First-principles data

InTiS2 in R-3m by r2SCAN => S 3p-band center vs. E_F (occupied states) -3.94 eV
Ba2InBiP in P21/m by r²SCAN+rVV10 => Bi 6s-band center vs. E_F (occupied states) -10.99 eV, Bi 6p electron count per atom (filled states) 4.0, Bi 6p-band center vs. E_F (occupied states) -2.26 eV, P 3p electron count per atom (filled states) 4.6, P 3p-band center vs. E_F (occupied states) -2.13 eV
ordered Sr0.5Ca0.5LaTe2 in P2/m by r²SCAN+rVV10 => Te 5p-band center vs. E_F (occupied states) -3.83 eV
La5Te6 in C2/m by r²SCAN+rVV10 => Te 5p-band center vs. E_F (occupied states) -3.47 eV
YZnTe2 in Amm2 by r²SCAN+rVV10 => Te 5p-band center vs. E_F (occupied states) -3.25 eV
La8Bi3Te4Se in R-3m by r²SCAN+rVV10 => Se 4p-band center vs. E_F (occupied states) -4.31 eV
Sc2SnC in R-3m by r2SCAN => C 2p-band center vs. E_F (occupied states) -2.20 eV
Y6InSe5 in C2/m by r²SCAN+rVV10 => Se 4p-band center vs. E_F (occupied states) -5.05 eV
ordered YTe0.75S0.25 in Cmmm by r²SCAN+rVV10 => S 3p-band center vs. E_F (occupied states) -5.65 eV
LiGdCu2P2 in P-3m1 by r2SCAN => P 3p-band center vs. E_F (occupied states) -3.94 eV
sulphotsumoite (Bi3Te2S) by r²SCAN+rVV10 => Te 5p-band center vs. E_F (occupied states) -2.91 eV, S 3p electron count per atom (filled states) 4.7, S 3p-band center vs. E_F (occupied states) -3.41 eV
Ba2BiSe4 in Pbam by r²SCAN+rVV10 => Se 4p-band center vs. E_F (occupied states) -1.46 eV
La2NiTiS5 in Cmc21 by r2SCAN => Ti 3d-band center vs. E_F (occupied states) -2.83 eV, S 3p electron count per atom (filled states) 4.6, S 3p-band center vs. E_F (occupied states) -3.81 eV
La4CBiTe in Cmcm by r²SCAN+rVV10 => Bi 6s-band center vs. E_F (occupied states) -10.94 eV, Bi 6p electron count per atom (filled states) 3.7, Bi 6p-band center vs. E_F (occupied states) -2.53 eV, Te 5s electron count per atom (filled states) 1.6, Te 5s-band center vs. E_F (occupied states) -12.23 eV, Te 5p electron count per atom (filled states) 4.4
La2Mn3Cu9P7 in P-6 by r2SCAN => Cu 3d-band center vs. E_F (occupied states) -3.81 eV, P 3p electron count per atom (filled states) 4.2, P 3p-band center vs. E_F (occupied states) -4.47 eV
Sn6SeS5 in C2/m by r²SCAN+rVV10 => S 3p-band center vs. E_F (occupied states) -4.03 eV
GeVTe3 in P-1 by r²SCAN+rVV10 => Te 5s-band center vs. E_F (occupied states) -11.02 eV, Te 5p electron count per atom (filled states) 4.3, Te 5p-band center vs. E_F (occupied states) -2.60 eV
HfVCAs in P-3m1 by r2SCAN => As 4s-band center vs. E_F (occupied states) -11.72 eV, As 4p electron count per atom (filled states) 3.6, As 4p-band center vs. E_F (occupied states) -3.83 eV
ZrInBi in I4/mmm by r²SCAN+rVV10 => Bi 6s-band center vs. E_F (occupied states) -11.47 eV, Bi 6p electron count per atom (filled states) 3.3, Bi 6p-band center vs. E_F (occupied states) -3.37 eV
SrLa4Te5 in I4/mmm by r²SCAN+rVV10 => Te 5p-band center vs. E_F (occupied states) -3.93 eV
La4ScTe5 in I4/mmm by r²SCAN+rVV10 => Te 5s-band center vs. E_F (occupied states) -12.28 eV, Te 5p electron count per atom (filled states) 4.4, Te 5p-band center vs. E_F (occupied states) -4.03 eV
Mg2In2Bi3 in P-1 by r²SCAN+rVV10 => Bi 6p-band center vs. E_F (occupied states) -2.59 eV
Ba2U3S8 in C2/m by r²SCAN+rVV10 => S 3p-band center vs. E_F (occupied states) -3.03 eV
Sn2AsTe in R-3m by r²SCAN+rVV10 => As 4p-band center vs. E_F (occupied states) -3.21 eV, Te 5s electron count per atom (filled states) 1.8, Te 5s-band center vs. E_F (occupied states) -11.44 eV, Te 5p electron count per atom (filled states) 4.2, Te 5p-band center vs. E_F (occupied states) -3.03 eV
AgZrTiS4 in Imm2 by r2SCAN => S 3p-band center vs. E_F (occupied states) -4.07 eV
NpTe3 in Cmcm by r²SCAN+rVV10 => Te 5p-band center vs. E_F (occupied states) -2.87 eV
Yb4Bi3 in I-43d by r²SCAN+rVV10 => Bi 6p-band center vs. E_F (occupied states) -2.24 eV
LiBaUTe3 in Cmcm by r²SCAN+rVV10 => Te 5s-band center vs. E_F (occupied states) -11.27 eV, Te 5p electron count per atom (filled states) 4.9, Te 5p-band center vs. E_F (occupied states) -2.92 eV
VGeAs in P4/nmm by r2SCAN => As 4s-band center vs. E_F (occupied states) -11.29 eV, As 4p electron count per atom (filled states) 3.5, As 4p-band center vs. E_F (occupied states) -3.72 eV
zinc-blende InBi by r²SCAN+rVV10 => Bi 6p-band center vs. E_F (occupied states) -2.54 eV
La2Ni2Ge2C in C2/m by r2SCAN => Ge 4s-band center vs. E_F (occupied states) -8.78 eV, Ge 4p electron count per atom (filled states) 2.9, Ge 4p-band center vs. E_F (occupied states) -2.77 eV, C 2p electron count per atom (filled states) 3.2, C 2p-band center vs. E_F (occupied states) -3.70 eV
CsAg2ZrCl8 in P-1 by r²SCAN+rVV10 => Cl 3p-band center vs. E_F (occupied states) -2.35 eV